Computed values

With rev-vdW-DF2, we obtain for I atom transfer from adsorbed AlCl2I to the Al-terminated NiAl(100) surface, leaving AlCl2* a length of the breaking Al-I bond in the transition state of 3.48 Å, a modulus of the imaginary harmonic frequency of the transition structure on a rigid slab of 93 1/cm, a Bader charge on the adsorbate in the transition state (net) of -1.47 e and a zero-point energy contribution to the forward activation barrier of -0.01 eV.